Simulation summary

Formula	Space group	Theory	Result
Sn5La12S28	P1	r2SCAN+rVV10	distance to the next valence band 0.00 eV
Ag5Co2F12	C2/m	r2SCAN+U	elastic constant (C11) 83.9 GPa; elastic constant (C12) 55.3 GPa; elastic constant (C13) 43.2 GPa; elastic constant (C22) 115 GPa; elastic constant (C23) 41.0 GPa; elastic constant (C33) 53.1 GPa
UHg2Cs2Te4	P2/m	r2SCAN+rVV10	volume 38.8 Å³/atom
Au3MgBa4	Pmm2	r2SCAN	shear modulus 9.5 GPa; Young's modulus 25.3 GPa; Poisson ratio 0.33; density 6.70 g/cm³; hydrostatic bulk modulus 24.7 GPa; universal anisotropy index 0.32
ZnRh2W	P4/mmm	r2SCAN	states at the Fermi level 0.49 per eV per atom
Rh4GeSb3	Pm	r2SCAN	elastic constant (C44) 76.1 GPa; elastic constant (C55) 86.7 GPa; elastic constant (C66) 91.1 GPa; elastic constant (C15) 8.2 GPa; elastic constant (C25) 1.8 GPa; elastic constant (C35) -1.4 GPa
Zr4Ti2Ga3C3	C2/c	r2SCAN	electrons per atom (filled shells, Ga 4p) 2.3; band centre from the Fermi level (filled shells, Ga 4p) -2.25 eV; electrons per atom (filled shells, C 2p) 3.3; band centre from the Fermi level (filled shells, C 2p) -3.21 eV
Y2NS	P6_3/mmc	r2SCAN	mean Bader basin volume (Y) 14.3 Å³; mean Bader basin volume (N) 17.2 Å³; mean Bader basin volume (S) 25.5 Å³
Ba6TeSe2S3	C2/m	r2SCAN + spin-orbit coupling	valence spin splitting 0.00 meV; valence spin splitting coefficient α 0.00 eV Å; conduction spin splitting 0.00 meV; conduction spin splitting coefficient α 0.00 eV Å
YbKAsS4	P2_1/m	r2SCAN+rVV10	field gradient Vzz (K) 0.97 ×10²¹ V/m²; field gradient's asymmetry (K) 0.04; quadrupole coupling size (K) 1.41 MHz; highest NQR line (K) 0.705 MHz; field gradient Vzz (As) -0.72 ×10²¹ V/m²; field gradient's asymmetry (As) 0.06
Ba6Pt2Ag	R3	r2SCAN	elastic constant (C11) 25.8 GPa; elastic constant (C12) 10.5 GPa; elastic constant (C13) 11.5 GPa; elastic constant (C33) 32.9 GPa; elastic constant (C44) 9.0 GPa; elastic constant (C14) -0.5 GPa
Cr3Co3B4	Amm2	r2SCAN	bulk modulus 223 GPa